Simulation summary

Compound  Case  Theory  Remark  R(H-C) in the transition-state geometry, new bond [angstrom]  R(Ga-O) in the transition-state geometry, new bond [angstrom]  TS bond length of the O–H bond that is cleaved [angstrom]  TS bond length of the Ga–C bond that is cleaved [angstrom]  Lower bound on the size of the imaginary frequency along the reaction coordinate at the TS [cm-1]
amorphous SiO2 surface bearing 4.1 OH groups per nm²  reaction O-H* + (O)2GaEt* → (O)3Ga* + C2H6 (later ligand exchange; following O-H* + GaEt3 → O-GaEt2* + C2H6 and then O-H* + O-GaEt2* → (O)2GaEt* + C2H6; the grafted Ga is bonded to two O of the surface), lateral cell area of 1.45 nm²  r²SCAN+rVV10  one patch of a glass that a learned potential made  1.39  2.05  1.29  2.10  1325